The reaction SiH2(NEt2)2 → SiH2(NEt2)* + NEt2* (dissociative adsorption) on bare α-Al2O3(0001) (1.37 nm² cell) was studied in r2SCAN+rVV10 (remark: the saddle may be that of another motion; charges from the smooth valence density), where its total Bader charge of the atoms that came from the gas (at the transition state) equals 0.04 e.
The etch step ClF3(g) → ClF2 (near the surface, with no covalent bond to it) + F (on 1 Se), where the ClF2 is held as an anion (ClF3 breaking its Cl-F bond) on monolayer MoSe2 (1.51 nm² cell) was studied in r2SCAN+rVV10 (remark: charges from the smooth valence density), where its total Bader charge of the atoms that came from the gas (at the transition state) equals -0.36 e and its total Bader charge of the atoms that came from the gas (with the products adsorbed) equals -1.39 e.